Calculated properties

When the elementary step SiH₂Cl₂* → SiH₂Cl* + Cl* on NiSi₂(111) (Si termination) with CO pre-adsorbed at 7.8 per nm² (surface cell area 1.15 nm²) is calculated with rev-vdW-DF2 (remark: the layer has a lower arrangement that the search missed; counts from the reactant's rearranged layer; the top may be too high, as its layer is in a higher form than the reactant's; the layer is metastable), the Cl-Si separation at the saddle point for the dissociating bond is 2.17 angstrom, the rigid-slab imaginary frequency at the first-order saddle point, given as a positive number is 148 cm-1, the net Bader charge on the adsorbate in the activated complex is -0.21 e and the ΔZPE‡ (forward) is -0.06 eV. When the reaction SiCl4* → SiCl3* + Cl* on Si-terminated IrSi(011) (axes b < a < c) precovered with 5.1 F per nm² (1.57 nm² cell) is calculated with rev-vdW-DF2 (remark: the barrier may be too high, as the path starts above the reactants' lowest state; the surface itself rearranges; the layer rearranges into a higher form than its reference, and a lower one may exist), the Cl-Si separation at the saddle point for the dissociating bond is 2.27 angstrom, the rigid-slab imaginary frequency at the first-order saddle point, given as a positive number is 126 cm-1, the net Bader charge on the adsorbate in the activated complex is -0.06 e and the ΔZPE‡ (forward) is -0.02 eV.